Computed values

| formula | space group | system | method | remark | result |
|---|---|---|---|---|---|
| B2 AlPd | Pm-3m | Nb-for-Pd substitution (Nb_Pd), 1 of 16 replaced | optPBE-vdW | - | density of states within about 0.4 eV of the Fermi energy 0.366 states/eV per atom |
| tetragonal Pb7S8Sn | P4/mmm | neutral vacant Pb site (Va_Pb) (site 1 of 4), 32-atom simulation cell | HSE06 | - | calculated highest occupied to lowest unoccupied eigenvalue gap 0.000 eV |
| tetragonal In6Ir4Sr (001) | I-42m | 5.0 Å thick film | optB88-vdW | - | work function Φ 4.3 eV |
| Rb2CaNiF6 | Fm-3m | Ga substituting for Ni, 1 in 4 | PBEsol+DMFT | - | maximum long-time d-shell magnetic moment in the paramagnetic phase 1.954 μ_B; highest instantaneous on-site magnetic moment of the d electrons 1.966 μ_B |
| SiSn | P3m1 | P substituting for Sn (site 1 of 4), 1 in 16 | DD-r2SCANH | doubtful | total magnetic moment per cell 0.500 μ_B; largest atomic spin magnetic moment 0.022 μ_B |
| tetragonal La2Mg2NSb2 | I4/mmm | - | PET-OMAD-S (machine-learned potential) | without LO-TO splitting | highest phonon wavenumber at q = 0 (without LO–TO splitting) 345 cm-1 |
| tetragonal MoO6Ta2 (001) | P42/mnm | 12.8 Å thick film | PBEsol | - | surface energy 2.4 J m-2 |
| HfGe2 | Cmcm | (110) surface, 14.7 Å film | PBEsol | - | work function Φ 3.4 eV |
| orthorhombic FeIr3Zn2 | Cmmm | neutral vacant Zn site (Va_Zn) (site 1 of 3), 36-atom supercell, elemental reference states | r2SCAN | - | E_f 2.8 eV |
| Ba2Ca2SbBiS | I4mm | (100) surface, 5.2 Å film | HSE06 | - | calculated lowest direct bandgap 1.649 eV |
| tellurantimony (Sb2Te3) | - | Mn-for-Sb substitution (Mn_Sb), 1 of 14 replaced | r2SCAN0 | - | largest atomic spin magnetic moment 4.508 μ_B |
| orthorhombic Cs2PdS2 (010) | Immm | 14.7 Å thick film | LDA | - | calculated lowest direct bandgap 0.846 eV |